Ni9GeSb2 (P4/mmm) (-2% uniaxial strain along [001]) was studied in MVS, where its computed bandgap energy equals 0.00 eV.
Within r²SCAN, Pb3Ti2O5F4 (#139) (at 16 GPa) is found to have a computed bandgap energy of 2.19 eV.
Within HSE06, Ba3SrGe2O6 (P-3m1) (-2% biaxial strain in the (10-10) plane) is found to have a computed bandgap energy of 3.18 eV.
pyrochlore-type indium pyrosilicate (+1.8% shear strain between [001] and [110]) was studied in HSE06, where its computed bandgap energy equals 3.79 eV.